Q: What does r2SCAN give for YInF₄ (space group C2/c, #15)?
A: The cell volume per atom is 18 Å³ per atom.

Q: What does vdW-DF3-opt1 give for CaMg₃Se₄ (space group Cm, #8) ([010] axis strained uniaxially by -1.2%)?
A: The cell volume per atom is 28 Å³ per atom.

Q: What does r2SCAN give for CaBi₂O₆ (space group P3̄1m, #162)?
A: The electron band mass is 0.37 m_e.

Q: What does r2SCAN0 give for ordered Si₀.₅Ge₀.₅O₂ (space group Cc, #9)?
A: The computed minimum direct band gap is 7.846 eV.

Q: What does PET-OMat-S (machine-learned potential) give for Sr₂MoWO₈ (space group I4̄, #82)?
A: The polycrystalline shear wave velocity is 2.338 km s⁻¹ and the Debye temperature (elastic) is 313.6 K.

Q: What does PBEsol give for KNa₂As (space group Fm3̄m, #225)?
A: The formation enthalpy is -0.4 eV per atom.

Task: estimate the PBEsol result for Ti₂VSi₂ (space group P4/mbm, #127) ([110] axis strained uniaxially by +0.5%).
Answer: min. optical phonon freq. at Γ (imag. as negative) 140.1 cm^-1

Task: estimate the r2SCAN result for Nb4CuIn (space group I422).
Answer: cell volume per atom 18 Å³ per atom

Task: estimate the r2SCAN result for Mg2SeTe (space group P3m1) (+6.75% shear strain between [0001] and [1-100]) (remark: without LO-TO splitting).
Answer: maximum zone-center phonon frequency (no LO-TO splitting) 296 cm^-1

Q: What does PBEsol+DMFT give for V4AuSiC2 (space group P-6m2)?
A: The largest long-lived d-shell local moment in the paramagnetic state is 0.214 Bohr magnetons, the highest instantaneous on-site magnetic moment of the d electrons is 1.801 Bohr magnetons and the ratio of the quasiparticle effective mass to the band mass is 1.204.

Task: estimate the r2SCAN result for Nb₆C₂O₃N (space group Cm, #8).
Answer: formation enthalpy -1.4 eV per atom

Task: estimate the r2SCAN result for Ca₂PdCuP₂ (space group P6̄m2, #187).
Answer: length of lattice vector a 4.034 Å, c-axis lattice parameter 8.168 Å, density ρ 4.501 g/cm3 and nearest-neighbor distance averaged over all atoms 2.584 Å

Q: What does r2SCAN give for BaAgSi₂P₃ (space group P2₁/m, #11)?
A: The hole eff. mass (directional harmonic avg.) is 0.486 m_e.

Q: What does PET-OMAD-S (machine-learned potential) give for AgRhSe₂ (space group R3̄m, #166)?
A: The bulk modulus K is 83 GPa.

Task: estimate the r2SCAN result for Mg₂BeS₃ (space group Cc, #9).
Answer: ε(0) 7

Task: estimate the PET-MAD-S 1.6+D3(BJ) (machine-learned potential) result for LiTaRuGe (space group F4̄3m, #216).
Answer: longitudinal sound velocity v_l (polycrystalline) 5.205 km s⁻¹, polycrystalline shear wave velocity 2.679 km s⁻¹ and Debye temperature (elastic) 371.7 K